Relaxed structures from a DFT study of these cases:
- the reaction HfH2* + F* + H2(g) → HfH3* + HF(g) at a top Hf atom (originally bonded to 6 F) on amorphous HfOF2
- the reaction HfH3* + F* → Hf vacancy + HfH3F(g) at a top Hf atom (originally bonded to 6 F) on amorphous HfOF2
- the reaction Hf* + 4 F* → Hf vacancy + HfF4(g) at a top Hf atom (originally bonded to 6 F) on amorphous HfOF2
- the reaction Hf* + 4 F* + 3 H2(g) → Hf vacancy + HfH3F(g) + 3 HF(g) at a top Hf atom (originally bonded to 6 F) on amorphous HfOF2
- the reaction HfH2* + F* + SiH4(g) → HfH3* + SiH3F(g) at a top Hf atom (originally bonded to 6 F) on amorphous HfOF2
- the reaction Hf* + 4 F* + 3 SiH4(g) → Hf vacancy + HfH3F(g) + 3 SiH3F(g) at a top Hf atom (originally bonded to 6 F) on amorphous HfOF2
- a top Hf atom (originally bonded to 6 F) carrying 2 H (the surface has 2 F fewer) on amorphous HfOF2
- a top Hf atom (originally bonded to 6 F) carrying 3 H (the surface has 3 F fewer) on amorphous HfOF2

They can include metastable forms and reference structures, such as a clean host or a free molecule. Learned potentials proposed many of the starting structures, and made any amorphous part.

A slab (F49H3Hf26O26), relaxed in r2SCAN+rVV10 with the first 36 atoms held:
104
Lattice="11.8 0 0 0 11.8 0 0 0 32.5" pbc="T T F"
F 8.302 3.018 6
F 3.425 2.494 6.614
F 1.346 1.052 7.099
F 0.21 4.776 7.08
F 6.943 0.965 7.198
F 10.165 1.207 7.404
F 5.303 10.45 7.397
O 11.278 10.572 7.471
O 2.032 9.123 7.688
Hf 8.49 2.426 7.787
F 11.496 7.227 7.981
Hf 2.991 1.745 8.289
F 5.58 5.36 8.307
F 3.144 11.524 8.331
F 10.253 3.521 8.374
Hf 11.736 0.439 8.486
Hf 0.27 9.194 8.462
Hf 3.799 9.376 8.499
O 4.122 7.472 8.623
O 7.626 3.801 8.783
Hf 11.379 5.32 8.775
F 4.939 1.356 8.904
F 7.758 10.149 8.856
Hf 6.371 11.631 8.862
F 3.465 3.66 9.016
F 1.748 5.72 8.99
F 9.46 5.774 9.131
O 8.056 1.02 9.328
O 1.35 1.747 9.431
Hf 3.831 5.732 9.371
F 10.28 8.85 9.618
Hf 7.201 5.455 9.745
O 7.505 7.398 9.68
O 0.691 10.729 9.743
O 5.174 10.18 9.813
O 10.751 1.074 10.111
F 0.09 4.147 10.307
F 2.725 9.279 10.293
F 11.519 6.681 10.547
Hf 8.414 8.892 10.481
O 5.383 5.486 10.728
F 6.342 0.142 10.906
F 9.177 10.883 10.982
Hf 8.945 1.098 11.123
F 3.441 11.66 11.089
Hf 0.355 2.284 11.216
F 3.111 6.354 11.161
F 9.815 2.881 11.37
F 7.26 2.4 11.509
F 8.006 5.089 11.555
Hf 1.574 10.571 11.623
O 2.163 3.02 11.704
F 4.755 8.223 11.667
O 7.014 9.559 11.754
Hf 5.075 10.391 11.865
F 4.732 2.527 12.143
O 9.207 8.119 12.157
O 0.44 9.056 12.168
O 0.846 0.548 12.256
Hf 11.154 7.36 12.445
Hf 4.86 6.327 12.538
F 10.255 0.708 12.873
O 3.175 10.119 12.905
F 7.877 0.597 12.967
F 5.371 0.297 13.131
O 11.679 2.972 13.093
O 10.077 5.629 13.108
O 6.708 6.799 13.118
F 6.163 4.302 13.156
Hf 3.113 3.113 13.323
O 0.751 6.12 13.304
Hf 6.404 2.155 13.358
O 3.587 5.033 13.423
Hf 7.484 8.686 13.557
H 8.711 10.251 13.605
F 8.165 3.166 13.779
Hf 8.098 5.344 13.803
O 5.606 9.504 13.817
O 3.98 7.343 14.122
Hf 0.021 1.153 14.192
F 2.081 1.639 14.344
Hf 11.395 4.604 14.285
F 10.944 8.117 14.402
F 4.786 2.514 14.565
F 1.755 4.117 14.645
Hf 3.716 9.276 14.585
Hf 2.314 6.287 14.717
F 8.526 7.24 14.675
O 0.614 11.144 14.789
F 7.046 1.145 15.089
O 1.849 8.35 15.065
Hf 8.461 11.375 15.109
F 10.051 0.833 15.333
F 9.634 4.614 15.268
H 7.583 9.647 15.265
F 7.097 5.108 15.407
F 11.629 2.737 15.51
Hf 0.2 9.432 15.547
F 10 10.149 15.741
F 0.394 5.83 15.754
F 3.772 10.31 16.185
F 3.037 5.815 16.403
H 7.697 11.072 16.702
F 0.366 9.437 17.416

A slab (F49H3Hf26O26), relaxed in r2SCAN+rVV10 with the first 36 atoms held:
104
Lattice="11.8 0 0 0 11.8 0 0 0 32.5" pbc="T T F"
F 8.302 3.018 6
F 3.425 2.494 6.614
F 1.346 1.052 7.099
F 0.21 4.776 7.08
F 6.943 0.965 7.198
F 10.165 1.207 7.404
F 5.303 10.45 7.397
O 11.278 10.572 7.471
O 2.032 9.123 7.688
Hf 8.49 2.426 7.787
F 11.496 7.227 7.981
Hf 2.991 1.745 8.289
F 5.58 5.36 8.307
F 3.144 11.524 8.331
F 10.253 3.521 8.374
Hf 11.736 0.439 8.486
Hf 0.27 9.194 8.462
Hf 3.799 9.376 8.499
O 4.122 7.472 8.623
O 7.626 3.801 8.783
Hf 11.379 5.32 8.775
F 4.939 1.356 8.904
F 7.758 10.149 8.856
Hf 6.371 11.631 8.862
F 3.465 3.66 9.016
F 1.748 5.72 8.99
F 9.46 5.774 9.131
O 8.056 1.02 9.328
O 1.35 1.747 9.431
Hf 3.831 5.732 9.371
F 10.28 8.85 9.618
Hf 7.201 5.455 9.745
O 7.505 7.398 9.68
O 0.691 10.729 9.743
O 5.174 10.18 9.813
O 10.751 1.074 10.111
F 0.119 4.135 10.296
F 2.721 9.269 10.285
F 11.544 6.676 10.543
Hf 8.418 8.887 10.507
O 5.4 5.469 10.75
F 6.334 0.151 10.905
F 9.17 10.887 10.973
Hf 8.94 1.119 11.115
F 3.444 11.655 11.091
Hf 0.359 2.27 11.216
F 3.116 6.335 11.165
F 9.808 2.915 11.331
F 7.252 2.477 11.538
F 8.013 5.054 11.558
F 4.759 8.197 11.616
Hf 1.591 10.577 11.61
O 2.19 2.957 11.733
O 7.044 9.579 11.802
Hf 5.092 10.368 11.886
O 9.221 8.007 12.121
O 0.456 9.042 12.146
F 4.817 2.605 12.206
O 0.86 0.533 12.261
Hf 11.184 7.391 12.431
Hf 4.871 6.352 12.555
F 10.29 0.753 12.789
F 7.923 0.678 12.901
O 3.163 10.11 12.893
O 10.09 5.553 12.987
F 5.385 0.291 13.138
O 11.678 2.964 13.086
O 6.738 6.82 13.126
O 0.717 6.065 13.311
Hf 6.469 2.105 13.403
Hf 3.137 3.075 13.35
O 3.599 4.999 13.419
F 6.238 4.37 13.464
Hf 8.219 5.396 13.609
Hf 7.519 8.799 13.655
F 8.21 3.226 13.818
O 5.504 9.36 13.792
F 9.261 9.971 13.837
O 3.938 7.296 14.126
H 7.183 10.692 14.106
Hf 11.783 1.099 14.173
Hf 11.376 4.565 14.276
F 2.041 1.624 14.372
F 10.95 8.029 14.43
F 4.817 2.441 14.603
F 1.731 4.079 14.639
Hf 3.654 9.242 14.578
Hf 2.287 6.246 14.713
F 8.479 7.102 14.728
O 0.571 11.091 14.777
O 1.802 8.288 15.045
F 7.164 1.132 15.14
F 10.015 0.695 15.242
F 9.506 4.742 15.219
Hf 8.403 11.195 15.383
F 11.496 2.727 15.484
H 7.653 9.365 15.539
Hf 0.155 9.404 15.598
F 0.355 5.75 15.77
F 10.068 10.06 16.161
F 3.784 10.287 16.167
F 3.029 5.754 16.391
H 7.776 11.049 17.081
F 0.633 9.404 17.416

A slab (F49H3Hf26O26), relaxed in r2SCAN+rVV10 with the first 36 atoms held:
104
Lattice="11.8 0 0 0 11.8 0 0 0 32.5" pbc="T T F"
F 8.302 3.018 6
F 3.425 2.494 6.614
F 1.346 1.052 7.099
F 0.21 4.776 7.08
F 6.943 0.965 7.198
F 10.165 1.207 7.404
F 5.303 10.45 7.397
O 11.278 10.572 7.471
O 2.032 9.123 7.688
Hf 8.49 2.426 7.787
F 11.496 7.227 7.981
Hf 2.991 1.745 8.289
F 5.58 5.36 8.307
F 3.144 11.524 8.331
F 10.253 3.521 8.374
Hf 11.736 0.439 8.486
Hf 0.27 9.194 8.462
Hf 3.799 9.376 8.499
O 4.122 7.472 8.623
O 7.626 3.801 8.783
Hf 11.379 5.32 8.775
F 4.939 1.356 8.904
F 7.758 10.149 8.856
Hf 6.371 11.631 8.862
F 3.465 3.66 9.016
F 1.748 5.72 8.99
F 9.46 5.774 9.131
O 8.056 1.02 9.328
O 1.35 1.747 9.431
Hf 3.831 5.732 9.371
F 10.28 8.85 9.618
Hf 7.201 5.455 9.745
O 7.505 7.398 9.68
O 0.691 10.729 9.743
O 5.174 10.18 9.813
O 10.751 1.074 10.111
F 0.049 4.125 10.319
F 2.724 9.285 10.29
F 11.54 6.672 10.541
Hf 8.424 8.87 10.505
O 5.394 5.484 10.724
F 6.358 0.148 10.894
F 9.223 10.877 10.996
Hf 8.938 1.069 11.07
F 3.438 11.679 11.099
F 3.133 6.363 11.16
Hf 0.371 2.272 11.253
F 7.285 2.429 11.473
F 9.855 2.782 11.514
F 8.037 5.106 11.545
F 4.775 8.23 11.644
Hf 1.571 10.565 11.63
O 2.175 2.992 11.717
O 7.037 9.579 11.776
Hf 5.079 10.401 11.873
F 4.78 2.565 12.121
O 9.243 8.079 12.14
O 0.459 9.044 12.17
O 0.766 0.516 12.277
Hf 4.918 6.353 12.537
Hf 11.182 7.338 12.452
F 7.909 0.608 12.88
O 3.18 10.119 12.895
F 5.417 0.334 13.118
F 6.197 4.367 13.146
O 10.11 5.617 13.118
O 6.766 6.877 13.097
O 11.705 2.908 13.154
F 10.205 0.511 13.283
Hf 6.455 2.199 13.334
Hf 3.171 3.119 13.314
O 0.785 6.071 13.296
O 3.629 5.037 13.396
H 8.856 10.186 13.492
Hf 7.509 8.795 13.615
F 8.202 3.228 13.741
Hf 8.133 5.418 13.794
O 5.584 9.512 13.79
O 4.023 7.337 14.118
Hf 0.144 1.124 14.308
Hf 11.427 4.582 14.303
F 2.206 1.617 14.354
F 11.036 8.05 14.413
F 4.859 2.549 14.554
F 1.805 4.083 14.633
Hf 3.72 9.268 14.579
Hf 2.361 6.256 14.701
F 8.546 7.327 14.696
O 0.807 11.112 14.831
Hf 8.821 11.609 14.901
F 7.215 1.203 15.011
O 1.896 8.297 15.058
F 9.67 4.637 15.283
F 7.547 10.001 15.33
F 7.137 5.163 15.396
H 10.41 0.754 15.518
F 10.138 10.131 15.53
F 11.686 2.735 15.574
Hf 0.277 9.407 15.552
F 0.455 5.79 15.759
F 3.797 10.261 16.203
F 3.105 5.762 16.371
H 8.708 0.035 16.688
F 0.394 9.378 17.423

A slab (F49H3Hf26O26), relaxed in r2SCAN+rVV10 with the first 36 atoms held:
104
Lattice="11.8 0 0 0 11.8 0 0 0 32.5" pbc="T T F"
F 8.302 3.018 6
F 3.425 2.494 6.614
F 1.346 1.052 7.099
F 0.21 4.776 7.08
F 6.943 0.965 7.198
F 10.165 1.207 7.404
F 5.303 10.45 7.397
O 11.278 10.572 7.471
O 2.032 9.123 7.688
Hf 8.49 2.426 7.787
F 11.496 7.227 7.981
Hf 2.991 1.745 8.289
F 5.58 5.36 8.307
F 3.144 11.524 8.331
F 10.253 3.521 8.374
Hf 11.736 0.439 8.486
Hf 0.27 9.194 8.462
Hf 3.799 9.376 8.499
O 4.122 7.472 8.623
O 7.626 3.801 8.783
Hf 11.379 5.32 8.775
F 4.939 1.356 8.904
F 7.758 10.149 8.856
Hf 6.371 11.631 8.862
F 3.465 3.66 9.016
F 1.748 5.72 8.99
F 9.46 5.774 9.131
O 8.056 1.02 9.328
O 1.35 1.747 9.431
Hf 3.831 5.732 9.371
F 10.28 8.85 9.618
Hf 7.201 5.455 9.745
O 7.505 7.398 9.68
O 0.691 10.729 9.743
O 5.174 10.18 9.813
O 10.751 1.074 10.111
F 0.084 4.151 10.311
F 2.721 9.275 10.294
F 11.529 6.687 10.536
Hf 8.412 8.891 10.484
O 5.383 5.491 10.729
F 6.365 0.128 10.912
F 9.171 10.881 10.983
Hf 8.942 1.095 11.127
F 3.446 11.656 11.086
Hf 0.356 2.286 11.209
F 3.113 6.361 11.16
F 9.803 2.881 11.367
F 7.255 2.386 11.523
F 8.002 5.081 11.555
Hf 1.578 10.57 11.623
O 2.162 3.031 11.694
F 4.75 8.231 11.674
O 7.011 9.549 11.759
Hf 5.081 10.388 11.868
F 4.729 2.531 12.146
O 0.863 0.554 12.248
O 9.209 8.115 12.156
O 0.436 9.064 12.192
Hf 11.151 7.354 12.433
Hf 4.862 6.335 12.54
F 10.273 0.704 12.842
O 3.18 10.126 12.91
F 7.903 0.615 13.017
F 5.377 0.3 13.124
O 11.68 2.978 13.082
O 10.073 5.626 13.097
O 6.714 6.81 13.109
F 6.157 4.31 13.155
Hf 3.106 3.127 13.318
O 0.749 6.116 13.294
Hf 6.392 2.158 13.37
O 3.582 5.045 13.424
Hf 7.501 8.698 13.573
H 8.713 10.255 13.595
F 8.148 3.165 13.801
Hf 8.092 5.348 13.8
O 5.616 9.51 13.835
O 3.975 7.351 14.125
Hf 0.028 1.157 14.174
F 2.082 1.649 14.339
Hf 11.39 4.607 14.279
F 10.924 8.062 14.397
F 4.77 2.527 14.567
F 1.748 4.122 14.644
Hf 3.709 9.279 14.592
Hf 2.303 6.299 14.715
F 8.519 7.235 14.682
O 0.619 11.159 14.785
F 6.975 1.13 15.112
O 1.831 8.365 15.063
Hf 8.447 11.396 15.146
F 10.046 0.82 15.283
F 9.628 4.622 15.262
H 7.629 9.626 15.299
F 7.085 5.116 15.402
H 9.997 10.156 15.428
F 11.614 2.733 15.498
Hf 0.14 9.444 15.481
F 0.386 5.833 15.747
F 3.819 10.298 16.199
F 3.025 5.83 16.4
F 8.145 11.292 16.99
F 0.132 9.468 17.353

A slab (F49H3Hf26O26), relaxed in r2SCAN+rVV10 with the first 36 atoms held:
104
Lattice="11.8 0 0 0 11.8 0 0 0 32.5" pbc="T T F"
F 8.302 3.018 6
F 3.425 2.494 6.614
F 1.346 1.052 7.099
F 0.21 4.776 7.08
F 6.943 0.965 7.198
F 10.165 1.207 7.404
F 5.303 10.45 7.397
O 11.278 10.572 7.471
O 2.032 9.123 7.688
Hf 8.49 2.426 7.787
F 11.496 7.227 7.981
Hf 2.991 1.745 8.289
F 5.58 5.36 8.307
F 3.144 11.524 8.331
F 10.253 3.521 8.374
Hf 11.736 0.439 8.486
Hf 0.27 9.194 8.462
Hf 3.799 9.376 8.499
O 4.122 7.472 8.623
O 7.626 3.801 8.783
Hf 11.379 5.32 8.775
F 4.939 1.356 8.904
F 7.758 10.149 8.856
Hf 6.371 11.631 8.862
F 3.465 3.66 9.016
F 1.748 5.72 8.99
F 9.46 5.774 9.131
O 8.056 1.02 9.328
O 1.35 1.747 9.431
Hf 3.831 5.732 9.371
F 10.28 8.85 9.618
Hf 7.201 5.455 9.745
O 7.505 7.398 9.68
O 0.691 10.729 9.743
O 5.174 10.18 9.813
O 10.751 1.074 10.111
F 0.1 4.18 10.305
F 2.791 9.288 10.309
F 11.425 6.581 10.546
Hf 8.426 8.895 10.479
O 5.409 5.463 10.746
F 6.355 0.125 10.891
F 9.185 10.876 11.012
Hf 8.941 1.1 11.121
Hf 0.373 2.322 11.151
F 3.135 6.317 11.185
F 3.421 11.595 11.184
F 9.834 2.871 11.436
F 7.274 2.492 11.518
O 2.215 3.087 11.622
F 8.038 5.053 11.553
F 4.845 8.145 11.654
Hf 1.555 10.492 11.741
O 0.545 8.76 11.826
O 7.052 9.506 11.794
Hf 5.04 10.295 11.855
O 0.919 0.635 12.062
F 4.771 2.527 12.124
O 9.232 8.097 12.199
Hf 11.226 7.315 12.437
Hf 4.86 6.28 12.575
F 7.849 0.645 12.861
O 3.238 9.939 12.933
F 10.222 0.697 12.99
O 10.101 5.418 12.996
F 5.332 0.222 13.054
O 0.006 2.886 13.08
O 6.747 6.721 13.191
Hf 6.392 2.031 13.329
Hf 3.09 3.05 13.27
F 6.206 4.32 13.33
O 3.594 4.965 13.445
O 0.713 6.013 13.37
Hf 8.243 5.242 13.622
Hf 7.578 8.573 13.56
O 0.615 10.698 13.671
O 5.666 9.443 13.829
F 8.084 3.112 13.939
Hf 0.145 0.927 13.998
O 3.949 7.326 14.083
F 2.148 1.466 14.282
Hf 11.388 4.43 14.309
F 11.05 8.344 14.275
H 7.936 10.447 14.285
F 4.768 2.461 14.53
F 8.643 6.985 14.643
F 1.751 3.964 14.666
Hf 2.321 6.186 14.73
Hf 3.693 9.249 14.75
F 6.721 0.863 15.057
O 1.861 8.166 15.129
F 9.501 4.601 15.225
H 4.556 11.083 15.192
F 11.334 2.515 15.364
Hf 0.476 9.622 15.374
H 7.314 8.879 15.484
Hf 6.399 10.62 15.534
F 0.376 5.594 15.794
F 11.629 11.678 15.752
F 2.311 10.448 15.871
F 5.021 9.132 16.328
F 3.085 5.681 16.392
F 11.184 9.27 16.887
F 7.004 10.902 17.296

A slab (F49H3Hf26O26), relaxed in r2SCAN+rVV10 with the first 36 atoms held:
104
Lattice="11.8 0 0 0 11.8 0 0 0 32.5" pbc="T T F"
F 8.302 3.018 6
F 3.425 2.494 6.614
F 1.346 1.052 7.099
F 0.21 4.776 7.08
F 6.943 0.965 7.198
F 10.165 1.207 7.404
F 5.303 10.45 7.397
O 11.278 10.572 7.471
O 2.032 9.123 7.688
Hf 8.49 2.426 7.787
F 11.496 7.227 7.981
Hf 2.991 1.745 8.289
F 5.58 5.36 8.307
F 3.144 11.524 8.331
F 10.253 3.521 8.374
Hf 11.736 0.439 8.486
Hf 0.27 9.194 8.462
Hf 3.799 9.376 8.499
O 4.122 7.472 8.623
O 7.626 3.801 8.783
Hf 11.379 5.32 8.775
F 4.939 1.356 8.904
F 7.758 10.149 8.856
Hf 6.371 11.631 8.862
F 3.465 3.66 9.016
F 1.748 5.72 8.99
F 9.46 5.774 9.131
O 8.056 1.02 9.328
O 1.35 1.747 9.431
Hf 3.831 5.732 9.371
F 10.28 8.85 9.618
Hf 7.201 5.455 9.745
O 7.505 7.398 9.68
O 0.691 10.729 9.743
O 5.174 10.18 9.813
O 10.751 1.074 10.111
F 0.107 4.178 10.303
F 2.789 9.294 10.31
F 11.428 6.581 10.542
Hf 8.423 8.894 10.48
O 5.406 5.47 10.75
F 6.366 0.122 10.889
F 9.179 10.877 11.014
Hf 8.942 1.102 11.117
Hf 0.372 2.319 11.153
F 3.127 6.322 11.183
F 3.431 11.601 11.197
F 9.835 2.874 11.428
F 7.271 2.499 11.507
O 2.215 3.079 11.636
F 8.034 5.055 11.555
F 4.831 8.157 11.653
Hf 1.557 10.49 11.747
O 0.541 8.762 11.834
O 7.042 9.497 11.788
Hf 5.042 10.301 11.858
O 0.918 0.63 12.064
F 4.778 2.529 12.128
O 9.227 8.091 12.197
Hf 11.222 7.311 12.432
Hf 4.845 6.301 12.574
F 7.867 0.672 12.865
O 3.241 9.94 12.94
F 10.23 0.687 12.982
O 10.098 5.421 12.996
F 5.387 0.224 13.057
O 11.794 2.883 13.08
O 6.733 6.715 13.189
Hf 6.41 2.056 13.328
Hf 3.1 3.048 13.278
F 6.22 4.3 13.352
O 3.6 4.969 13.447
O 0.708 6.006 13.363
Hf 8.243 5.246 13.623
Hf 7.571 8.571 13.56
O 0.633 10.697 13.687
O 5.66 9.447 13.84
F 8.123 3.117 13.916
Hf 0.143 0.923 14.001
O 3.927 7.342 14.085
H 7.912 10.475 14.176
F 2.144 1.47 14.283
Hf 11.384 4.426 14.306
F 11.019 8.333 14.269
F 4.779 2.449 14.532
F 1.751 3.964 14.661
Hf 2.311 6.182 14.725
F 8.623 6.987 14.651
Hf 3.645 9.252 14.771
F 6.792 0.915 15.09
O 1.828 8.16 15.107
F 9.503 4.611 15.23
F 4.458 11.248 15.261
F 11.342 2.515 15.369
Hf 0.426 9.609 15.382
Hf 6.409 10.684 15.446
H 7.375 8.966 15.464
F 11.561 11.663 15.737
F 0.375 5.594 15.79
F 2.236 10.391 15.953
F 5.022 9.152 16.284
F 3.082 5.686 16.388
F 11.124 9.256 16.887
H 7.145 10.597 17.118

A slab (F49H3Hf26O26), relaxed in r2SCAN+rVV10 with the first 36 atoms held:
104
Lattice="11.8 0 0 0 11.8 0 0 0 32.5" pbc="T T F"
F 8.302 3.018 6
F 3.425 2.494 6.614
F 1.346 1.052 7.099
F 0.21 4.776 7.08
F 6.943 0.965 7.198
F 10.165 1.207 7.404
F 5.303 10.45 7.397
O 11.278 10.572 7.471
O 2.032 9.123 7.688
Hf 8.49 2.426 7.787
F 11.496 7.227 7.981
Hf 2.991 1.745 8.289
F 5.58 5.36 8.307
F 3.144 11.524 8.331
F 10.253 3.521 8.374
Hf 11.736 0.439 8.486
Hf 0.27 9.194 8.462
Hf 3.799 9.376 8.499
O 4.122 7.472 8.623
O 7.626 3.801 8.783
Hf 11.379 5.32 8.775
F 4.939 1.356 8.904
F 7.758 10.149 8.856
Hf 6.371 11.631 8.862
F 3.465 3.66 9.016
F 1.748 5.72 8.99
F 9.46 5.774 9.131
O 8.056 1.02 9.328
O 1.35 1.747 9.431
Hf 3.831 5.732 9.371
F 10.28 8.85 9.618
Hf 7.201 5.455 9.745
O 7.505 7.398 9.68
O 0.691 10.729 9.743
O 5.174 10.18 9.813
O 10.751 1.074 10.111
F 0.123 4.15 10.3
F 2.729 9.243 10.291
Hf 8.407 8.909 10.485
F 11.487 6.68 10.596
O 5.386 5.494 10.723
F 6.318 0.146 10.881
F 9.163 10.91 11.003
Hf 8.906 1.139 11.129
F 3.416 11.617 11.098
Hf 0.339 2.285 11.185
F 3.111 6.328 11.171
F 9.813 2.916 11.328
F 7.242 2.497 11.466
F 8 5.122 11.568
Hf 1.604 10.527 11.607
O 2.178 2.923 11.689
F 4.79 8.189 11.651
O 7.022 9.542 11.777
Hf 5.053 10.329 11.867
F 4.728 2.527 12.121
O 0.798 0.485 12.248
O 9.238 8.212 12.214
O 0.482 9.018 12.168
Hf 11.168 7.369 12.501
Hf 4.857 6.293 12.56
F 7.791 0.66 12.834
O 3.168 10.032 12.935
F 5.296 0.259 13.047
F 10.146 0.848 12.965
O 11.699 2.991 13.051
O 10.068 5.62 13.1
F 6.14 4.341 13.156
O 6.703 6.82 13.161
Hf 6.379 2.095 13.308
Hf 3.088 3.048 13.327
O 0.733 6.095 13.343
O 3.567 4.969 13.412
Hf 7.551 8.631 13.576
Hf 8.072 5.308 13.818
O 5.615 9.496 13.817
F 8.074 3.125 13.854
O 3.927 7.354 14.045
Hf 0.007 1.091 14.092
F 2.047 1.508 14.337
Hf 11.356 4.573 14.262
H 7.867 10.525 14.278
F 4.746 2.486 14.534
F 11.017 8.285 14.462
F 8.645 7.181 14.626
F 1.717 3.994 14.65
Hf 2.343 6.183 14.721
Hf 3.656 9.272 14.73
O 11.644 11.138 14.899
F 6.692 0.923 15.038
F 9.593 4.582 15.25
O 1.88 8.146 15.158
H 4.483 11.132 15.176
F 11.337 2.53 15.439
F 7.07 5.168 15.427
H 7.253 8.969 15.492
Hf 6.337 10.692 15.521
Hf 0.413 9.433 15.649
F 0.399 5.693 15.774
F 2.228 10.438 15.832
F 4.96 9.192 16.317
F 3.108 5.653 16.372
F 6.962 10.976 17.278
F 11.58 9.225 17.4
